Within r2SCAN meta-GGA, a neutral Al interstitial in Al4As3Sb (P3m1) (64-atom cell) is found to have a largest shift of a host atom of 0.294 Å.

Within r2SCAN meta-GGA, Al7 La4 Ni1 Pd6 Pt2 (#5) (dopants close together) is found to have a shortest distance between the two Ni atoms of 2.772 Å.

Substitutional Al on the Mg site in Cu1 Mg1 Y1 (#57) (substitution level 1/8) was studied in HSE06 hybrid DFT, where its substitution energy equals -0.70 eV.

Within HSE06 hybrid DFT, the (010) facet of Al3 Cu1 Ru2 (#65) (18.7 Å thick film) (remark: doubtful: it includes the strain energy of another functional's geometry) is found to have a surface energy of 2.29 J/m2.

The (010) facet of Cd1 Mg1 S2 (#33) (8.1 Å thick film) was studied in TPSS, where its electron affinity equals 3.56 eV.

Within DFT (PBEsol), In1 V2 (#139) is found to have a lowest optical phonon at the zone centre (negative if imaginary) of 163.7 cm⁻¹.

Ag1 Ba2 Pb2 Zn1 (#12) was studied in r2SCAN meta-GGA (remark: doubtful: it includes the strain energy of another functional's geometry), where its energy of mixing from BaZnPb and BaAgPb in the P63/mmc structure equals -16.42 meV/atom.

Within r2SCAN+rVV10, the (110) facet of Co2 Rb2 Rh1 S4 (#69) (9.8 Å thick film) is found to have a magnetic moment of 0.44 μB/atom.

Within r2SCAN+SOC, S1 Sb1 Se1 Sn1 Y4 (#10) is found to have a density of states within about 0.4 eV of the Fermi level of 0.280 states/eV per atom.

Nb1 Pd2 Zr3 (#123) was studied in DFT (PBEsol), where its formation energy equals -0.41 eV/atom.

A sheet of Fe1 Ta1 Te2 (#156) (1 ML) was studied in rVV10, where its formation energy equals -0.06 eV/atom.

Within DFT (PBEsol), a neutral Ti vacancy in Al3 Ru6 Ta1 Ti2 (#164) (supercell of 36 atoms) is found to have a density of states within about 0.4 eV of the Fermi level of 0.703 states/eV per atom.